First-principles data

r²SCAN run on non-crystalline InGaZnO₄ formed by cooling at 3 kelvin per picosecond, Zn atom (bonded to 4 O; 3.92 Å from the defect) at an O vacancy holding one H (charge -1; as H on metal; the missing O was bonded to 2 In and 1 Ga; nearest metals Ga at 1.7 Å, In at 1.8 Å, In at 2.2 Å, Ga at 3.3 Å and Zn at 3.5 Å) (remark: such values missed their lab check; a learned potential made the glass; it may ionize in a larger cell; metals trap two of the electrons, and in HSE06 such forms are almost never as stable as charge +1) finished: ⁶⁷Zn quadrupolar coupling constant C_Q = -24.1 MHz, EFG asymmetry parameter η = 0.31
LAK on r2SCAN geometries run on amorphous In-Ga-Zn oxide (In:Ga:Zn = 2:1:2), Zn atom (bonded to 4 O; to 5 O without the defect; 3.93 Å from the defect) at an O vacancy (charge 0; the missing O was bonded to 1 In and 2 Ga; nearest metals Ga at 1.6 Å, Ga at 1.6 Å, In at 2.7 Å, Ga at 3.2 Å and Zn at 3.3 Å) (remark: such values missed their lab check; a learned potential made the glass) finished: ⁶⁷Zn quadrupolar coupling constant C_Q = -15.9 MHz